compound, symmetry, case, functional, computed band gap [eV]
SnPbBiSbO4Cl2, "Cm, monoclinic", 2:2 superlattice, r2SCAN meta-GGA, 2.04
Ca2Mg2TaNbN6, "P1, triclinic", 2:2 superlattice, HSE06 hybrid DFT, 2.34
Zr4SiGe, P4/nbm, 1 + 1 superlattice, WC, 0.00
Ta3W3Au2, "R-3, rhombohedral", 2:2 superlattice, HISS, 0.00
Ti2Tc2NiPdAl2, "P-4m2, tetragonal", 1:1 superlattice, HSE06 hybrid DFT, 0.00
BaCaMg4Sb4, Cmmm, 1 + 1 superlattice, PBE0, 1.26
Ti6ZnSn, "P4/mmm, tetragonal", 1:1 superlattice, r2SCAN meta-GGA, 0.00
LaAuInGa2, Imm2, -, SCAN+rVV10, 0.00